{"formula": "tetragonal Na3CuO3", "sg": "P42/mnm, No. 136", "case": "+1.5% biaxial strain in (110), no Poisson relaxation", "xc": "B3LYP", "computed energy gap [eV]": 3.01}